Simulation summary

Cl-terminated α-cristobalite SiO2(101) (4.9 Cl/nm²), reaction Mo(CO)6 → Mo(CO)5* + CO, 1.63 nm² of surface per supercell by ωB97M-V//r2SCAN+rVV10 (remark: r2SCAN+rVV10 missed its lab check on barriers) => reaction barrier from the adsorbed state 1.38 eV, ETS − E(separated reactants) 0.86 eV
hydrogen-covered silicon (001) 2×1 surface, reaction SiCl2(g) + H* → SiHCl2* (insertion in a surface bond) at a surface Si atom, slab model with a 2.36 nm² lateral cell by ωB97M-V//r2SCAN+rVV10 (remark: not checked against measurements) => energy barrier measured from the adsorbed state 0.81 eV, saddle-point energy relative to the separated reactants 0.26 eV, reverse reaction barrier 2.09 eV, ΔE‡_overall, largest rise from any state to a subsequent one 0.81 eV